Calculated properties

PET-MAD-S 1.6 (machine-learned potential) run on trigonal Zr6N [#162] finished: shear modulus (Hill average) = 54.93 GPa, Young's modulus (Hill average) = 139.1 GPa, elastic constant C11 = 175.3 GPa, elastic constant C12 = 63.97 GPa, elastic constant C13 = 55.44 GPa, elastic constant C33 = 191.8 GPa